Relaxed structures from a DFT study of the gas-phase protolysis WOCl4 + PH3 → WO(PH2)Cl3 + HCl

They can include metastable forms and fragments. Learned potentials proposed many of the starting structures.

A free molecule (3 Cl, 2 H, 1 O, 1 P and 1 W atoms, singlet), relaxed in ωB97X-D3(BJ):
8
pbc="F F F"
W -0.238 0.809 -0.022
Cl -0.399 0.304 -2.237
Cl -2.105 2.111 -0.108
Cl -0.542 0.388 2.195
O 1.225 1.61 0.009
P 0.068 -1.65 0.032
H 0.96 -1.77 1.121
H 1.03 -1.802 -0.99

The reactants' complex (4 Cl, 3 H, 1 O, 1 P and 1 W atoms, singlet), relaxed in ωB97X-D3(BJ):
10
pbc="F F F"
W -0.404 -0.535 1.112
Cl 1.888 -0.788 1.219
Cl -2.482 0.052 0.325
Cl -0.131 1.643 1.808
Cl -0.48 -2.381 -0.263
O -0.825 -1.246 2.565
P 0.436 0.614 -1.271
H 1.331 1.696 -1.17
H 1.162 -0.214 -2.148
H -0.495 1.16 -2.177
